First-principles data

We ran DFT-r2SCAN on GaGeSb (R-3m) and found that its DOS within ~0.2 eV of E_F is 0.061 states/eV per atom.
When the (11-20) surface of V2AlC (R3m) (7.2 Å film) is calculated with r2SCAN+D3(BJ)-ATM, the DOS within ~0.2 eV of E_F is 0.572 states/eV per atom.